First-principles data

## H-terminated Si(001)-(2×1) except at the reaction site, reaction GeH3* → GeH* + H2(g) (elimination from an adsorbed fragment; the group's H leaves with one of its own H atoms) at the two atoms of one dimer (Si-GeH3 and Si-H), 2.36 nm² cell
ωB97M-V//r²SCAN+rVV10 results
remark: not checked against measurements; the surface rearranged as it relaxed
energy of reaction to the separated products: 1.48 eV
energy of reaction to the adsorbed products (desorption not included): 1.35 eV
energy cost of desorbing the gaseous product from the surface: 0.14 eV

## gas-phase reaction Al(iPr-amd)I2 → AlHI2 + CH3CH(CH3)NC(CH3)NC(CH3)CH3, iPr-amd: N,N'-diisopropylacetamidinate
rev-vdW-DF2//PBE0-D3(BJ) results
remark: the same calculation in ωB97M-V missed its lab check on main-group barriers; the saddle lies below the separated products; a bond opens before this saddle, over an unknown barrier
activation enthalpy at 298 K (one step): 162.6 kJ/mol

## barium-doped ZrO2 in the polar Pca2_1 phase, Ba on 3.12% of cation sites with compensating V_O on 1.56% of O sites, (001) film at +1% biaxial strain, one quasi-random Zr31BaO63 cell, lowest unconstrained path found for polarization reversal in 32 formula units
DFT-PBEsol results
remark: not checked against measurements
polarization switching barrier: 28.3 meV per formula unit

## (10-14)-oriented CoCl2 surface, reaction Co* + Cl* + CH4(g) → Co(CH3)* + HCl(g) at a top Co atom (originally bonded to 5 Cl), 1.49 nm² cell
ωB97M-V//r²SCAN+rVV10 results
remark: not checked against measurements; another spin state is close in energy
reaction energy of ligand uptake: 2.52 eV

## clean (110) facet of W, MoCl5 adsorbed on a full inhibitor layer of methanesulfonic acid (bound by MeSO3H → CH3SO3* + ½ H2; 6.1 per nm²), 1.48 nm² cell
r²SCAN+rVV10 results
remark: not checked against measurements; the adsorbed precursor is ionized, so this holds only at about one per cell
molecular E_ads, negative for exothermic adsorption: -2.01 eV

## gaseous MoClBr3⁻, quartet, anion of: tribromochloromolybdenum
ωB97M-V//ωB97X-D3(BJ) results
remark: the doublet is spin-contaminated, so the true gap may differ much
electronic spin-state splitting E_doublet − E_quartet: 0.43 eV

## cubic NbN in Fm-3m, in tension along [100], other stresses relaxed
DFT-r2SCAN results
remark: in r2SCAN the structure is unstable, or nearly so, even before it's strained
true stress σ at a tensile strain of 15%: 29.6 GPa

## clean (111) facet of Pt, reaction [C6H7N]* + Ru(tmm)(CO)3 → [C6H7N]Ru(tmm)(CO)2* + CO (Ru(tmm)(CO)3 = tricarbonyl(trimethylenemethane)ruthenium) at a full inhibitor layer of aniline (bound by aniline → aniline*; 1.8 per nm²), 1.67 nm² cell, gas at 10 Pa
transition-state theory on optB88-vdW//r²SCAN+rVV10 results
remark: not checked against measurements; a spectator ligand has slipped on or left its metal; an unconfirmed saddle; the product can fall back, so it assumes a further step that takes 1 s; the separated products may be too high; with estimated vibrations
log10 of the net turnover frequency in s⁻¹ at 150 °C, neglecting competing reactions: -0.3
log10 of the net turnover frequency in s⁻¹ at 250 °C, neglecting competing reactions: -0.3
log10 of the net turnover frequency in s⁻¹ at 350 °C, neglecting competing reactions: -1.0

## amorphous Si3N4 with 4.3 NH2 and 4.3 NH per 100 Å² of surface, reaction [C4H8O]* + Mo(PhEt)2 → [C4H8O]Mo(PhEt)* + PhEt (Mo(PhEt)2 = bis(ethylbenzene)molybdenum) at a full inhibitor layer of butanal (bound by butanal → C4H8O*; 0.9 per nm²), 1.16 nm² cell, gas at 10 Pa
transition-state theory on rev-vdW-DF2//r²SCAN+rVV10 results
remark: not checked against measurements; crowded by its periodic images; from a constrained structure, not a true saddle; its edge-sharing tetrahedra may be unusually reactive; one patch of a glass that a learned potential made; the slab has a lower form; with estimated vibrations
log10 of the forward rate constant from the adsorbed state (s⁻¹) at 250 °C: -9.1

## amorphous InGaZnO_x (In/Ga/Zn molar ratio 4/1/1), In atom (neighbours O at 2.05, 2.14, 2.16 and 2.25 Å; nearest metal In at 3.38 Å; 1.98 Å from the defect) at an O vacancy (charge +1; the missing O was bonded to 2 In and 1 Ga; nearest metals In at 1.9 Å, In at 2.0 Å, Ga at 2.8 Å, In at 3.2 Å and In at 4.0 Å)
DFT-r2SCAN results
remark: not checked against measurements; a learned potential made the glass; it may ionize in a larger cell; this method's Ga and In couplings were 30 to 70% too small in two measured radicals; the isotropic part lacks core polarization; this form is never the stable one in HSE06
isotropic hyperfine constant A_iso of ¹¹⁵In: 1488 MHz
principal ¹¹⁵In hyperfine coupling constant of least magnitude: 1437 MHz
intermediate-magnitude principal value of the ¹¹⁵In hyperfine tensor: 1438 MHz
principal value of A(¹¹⁵In) with the largest magnitude: 1587 MHz

## monoclinic HfO2, Si-on-Hf substitution paired with a N-on-O substitution (Si(Hf)–N(O)), charge 0, spin 1/2, on the O site with 4 Hf at a mean 2.20 Å, about C1 symmetry, nucleus: O with 1 Si at 1.65 Å and 2 Hf at 2.07 to 2.16 Å, 2.65 Å from the atom with the most spin
r²SCAN on HSE06 geometries results
remark: this charge is never the stable one; in a test radical the isotropic part was over 25% off the all-electron value
isotropic part of the ¹⁷O hyperfine tensor: -6.37 MHz
oxygen-17 anisotropic hyperfine constant b, defined by A∥ = a + 2b: -3.67 MHz

## a-Al2O3 (7.2 OH/nm²), reaction [C2H5O]* + Hf(NMe2)4 → NMe2* + [C2H5O]Hf(NMe2)3 (Hf(NMe2)4 = tetrakis(dimethylamido)hafnium) at a full inhibitor layer of ethanol (bound by EtOH + OH* → C2H5O* + H2O; 5.4 per nm²), less one molecule per cell,, 1.11 nm² cell, gas at 10 Pa
transition-state theory on ωB97M-V//r²SCAN+rVV10 results
remark: not checked against measurements; from a constrained structure, not a true saddle; one patch of a glass that a learned potential made; the separated products may be too high; the slab has a lower form; with estimated vibrations
log10 of the net turnover frequency in s⁻¹ at 150 °C, neglecting competing reactions: -7.7
log10 of the net turnover frequency in s⁻¹ at 250 °C, neglecting competing reactions: -7.3
log10 of the net turnover frequency in s⁻¹ at 350 °C, neglecting competing reactions: -7.0

## gaseous SiHF2Cl⁺, doublet, cation of: chlorodifluorosilane
ωB97X-D3(BJ) results
∠F–Si–F: 116 deg
smallest fluorine–silicon–hydrogen angle: 117 deg
widest F–Si–H angle: 118 deg

## low-density amorphous InGaZnO4 (5.24 g/cm³), O atom (bonded to 1 In, 1 Ga and 1 Zn; to 1 In, 1 Ga and 2 Zn without the defect; 3.37 Å from the defect) at interstitial H (charge -1; as a hydroxyl; nearest metals Ga at 2.5 Å, In at 2.6 Å, In at 2.9 Å, Ga at 2.9 Å and In at 3.0 Å)
DFT-r2SCAN results
remark: not checked against measurements; a learned potential made the glass; metals trap two of the electrons, and in HSE06 such forms are almost never as stable as charge +1; includes a lasting rearrangement of the glass; without the cell's charged background, about 0.2 eV higher per unit of positive charge; with the core hole its sign may differ
initial-state O 1s core-level binding energy shift relative to the O average in the defect-free film: -0.55 eV
O 1s binding energy shift in the initial-state approximation, relative to the same atom without the defect: -0.40 eV

## IrSi(011) slab with one Cl atom substituted at the Ir site 3.5 Å below its Si-terminated surface, axes b < a < c, Cl relaxes off the site
r²SCAN+rVV10 on rescaled rev-vdW-DF2 geometries results
remark: the same calculation in rev-vdW-DF2 missed its lab check on pure metals; a whole plane shifted sideways, so it may depend on the slab's size
ΔE for host + HCl(g) → host with Cl replacing one Ir + ½ H2(g) + Ir(s): 3.92 eV

## wurtzite AlN with La on 33.3% of the cation sites, (0001) film at +1% biaxial strain, one quasi-random Al32La16N48 cell, single domain
DFT (LDA) results
remark: the same calculation in r2SCAN+rVV10 missed its lab check
effective d33 of a film clamped by its substrate, along the film normal: 6.47 pm/V

## LuSi in Cmcm, Lu on Si's site paired with one Si vacancy
RPBE + transition-state theory with r²SCAN vibrations results
remark: the same calculation in r2SCAN missed its lab check on diffusion in compounds
log10(D_defect,a / cm² s⁻¹) at 300 °C: -28.1

## aqueous speciation reaction [WO2(H2PO4)(OH)(H2O)2] + H3PO4 = [WO(H2PO4)2(OH)2(H2O)] + H2O, ligand, in any protonation state: phosphate
LC-ωPBE-D3(BJ)/SMD//B3LYP-D4 with no outer waters results
remark: not checked against measurements, and ωB97M-V/SMD's mean absolute error on binding constants is 8.1 log units
log10 equilibrium constant (25 °C): 3.9

## AbA CaC configuration of single-layer WSSe atop single-layer MoSe2 with the S face of the S-W-Se sandwich in contact, sites lettered from the bottom, anions in capitals, strained to a common lattice
DFT (LDA) results
remark: not checked against measurements
VBM relative to the vacuum level above: -4.675 eV
CB edge position vs. top vacuum level: -3.621 eV

## gas-phase electron-impact dissociative ionization e + MnOF2 → MnOF⁺ + F + 2e
ωB97M-V//ωB97X-D3(BJ) results
remark: not checked against measurements; spin-contaminated
thermochemical onset at 0 K: 14.38 eV

## cleavage of oxygen from surface-bound MoOCl2, with MoCl2 and O both staying adsorbed, on Mo5Si3(110) terminated by silicon
RPBE//rev-vdW-DF2 results
remark: this method puts whole depositions too far uphill
ΔE of reaction with adsorbates at infinite separation: -0.61 eV

## uncovered (111) face of rhodium, O atom (bonded to Ru, and to 2 Rh of the surface; one of 2 alike) of intact adsorbed RuO4, coverage 1.01 per nm²
RPBE ΔSCF on r²SCAN+rVV10 geometries results
remark: not checked against measurements; partly dissociated, with a bond stretched by over 18%; at best metastable, as a reacted form is lower
chemical shift of the oxygen 1s binding energy relative to oxygen bonded to ruthenium in RuO4 vapour, corrected by adding the work function of the adsorbate-free surface: -4.49 eV

## gas-phase dissociative ionization e⁻ + Si(OH)(OtBu) → Si(OH)⁺ + OtBu + 2 e⁻
ωB97M-V//ωB97X-D3(BJ) results
remark: not checked against measurements
thermochemical onset at 0 K: 11.32 eV

## the aqueous cleavage of the Ge-O bond of GeH2(SiH3)-OH (a cluster model of SiGe) by acid hydrolysis with H3O⁺, 3 further explicit waters, etchant at 1 mol/L, associative path
LC-ωPBE-D3(BJ)/SMD//B3LYP-D4 results
remark: this method missed its lab check
activation free energy at 25 °C (largest rise from the reactants or any earlier minimum): 32.7 kJ/mol
log10 of the Eyring rate constant per bond (s⁻¹) at 25 °C and 1 M etchant: 7.1

## tetragonal ZrO2 (P42/nmc), clamped to the polar phase's (111) plane at +1% biaxial strain, in its own lowest orientation
r²SCAN+rVV10 results
remark: this method missed its lab check
mean static relative permittivity at constant strain: 53.3
static ε^S_33 in the film frame, fourfold axis at ~55° to the film normal: 40.4
smallest principal value of ε_r^S (static): 17.8
intermediate principal static dielectric constant at constant strain: 54.2
highest principal component of the static clamped-strain permittivity: 87.8

## WSi2 in I4/mmm, free-standing 0.23 nm thick (110) film, 1 atomic layer, 300 K, current along [1-1-1]
RPBE on rescaled r²SCAN geometries results
remark: not checked against measurements
ballistic conductance per unit width: 4.95 G₀/nm
ballistic conductance per unit cross-sectional area: 1.67 ×10¹⁵ S/m²
Sharvin conductance per unit area relative to the bulk value: 10.5
CRTA conductivity divided by the bulk value at identical τ: 12.8
relative contribution of the majority spin channel to the total ballistic conductance: 41 %

## Al atom dissolved interstitially in amorphous NbN, relaxed from the largest voids, mean over sites
RPBE on r²SCAN geometries results
remark: the same calculation in r2SCAN missed its lab check; a learned potential made the glass; the glass settled further at some sites; single hops understate the barrier to diffusion
lowest single-hop migration barrier: 1.47 eV
dissolution energy at the saddle point of the lowest-barrier hop, relative to bulk Al: 1.58 eV

## amorphous InGaZnO_x (In/Ga/Zn molar ratio 5/1/3), O atom (bonded to 2 In and 2 Zn; 3.54 Å from the defect) at an O vacancy holding one H (charge -1; as H on metal; the missing O was bonded to 2 In, 1 Ga and 1 Zn; nearest metals In at 1.8 Å, In at 1.9 Å, In at 2.7 Å, In at 3.3 Å and Ga at 3.6 Å)
HSE06 on r²SCAN geometries results
remark: such values missed their lab check; a learned potential made the glass; it may ionize in a larger cell; metals trap two of the electrons, and in HSE06 such forms are almost never as stable as charge +1
nuclear quadrupole coupling constant C_Q of ¹⁷O: -2.41 MHz

## tetragonal Mo2N in I4_1/amd, Al randomly substituted for Mo, 3.1 per 100 lattice sites, or 5% of the Mo sites, atoms at rest, averaged over directions
LDA + Kubo-Greenwood on PBEsol geometries results
remark: not checked against measurements; the perfect host distorts too; even the perfect host changes shape in PBEsol, so it may not keep this structure
residual resistivity ρ_0: 70.8 micro-ohm cm
specific residual resistivity of the defects ρ_0/c: 23 μΩ cm per % of sites

## GaN(0001), with three Cl for every four top Ga atoms, band of the Ga-Cl stretch of Cl bonded to Ga (mixed with the motion of the slab's own bonds; 3 modes per cell), 1.0 nm² cell
r²SCAN+rVV10 results
remark: the slab has an unscreened polarization field
mean bond distance of the stretching bonds: 2.173 Å
longitudinal interatomic force constant (Cartesian IFC) of the bond: 10.9 eV/Å²

## surface reaction cyclo[CH2CH2CHCHCH](ads) → CpH(ads) + H(ads) on Mo(321)
rev-vdW-DF2 results
remark: not checked against measurements
ΔE of reaction with adsorbates at infinite separation: -0.47 eV

## amorphous InGaZnO_x (In/Ga/Zn molar ratio 3/1/2), O atom (bonded to 1 Ga and 3 Zn; 3.61 Å from the defect) at interstitial H (charge -1; as a hydroxyl; nearest metals In at 2.4 Å, In at 2.5 Å, Ga at 2.6 Å, Zn at 2.7 Å and Zn at 2.8 Å)
DFT-r2SCAN results
remark: not checked against measurements; a learned potential made the glass; metals trap two of the electrons, and in HSE06 such forms are almost never as stable as charge +1; without the cell's charged background, about 0.2 eV higher per unit of positive charge; with the core hole its sign may differ
initial-state O 1s core-level binding energy shift relative to the O average in the defect-free film: -0.19 eV
O 1s binding energy shift in the initial-state approximation, relative to the same atom without the defect: 0.02 eV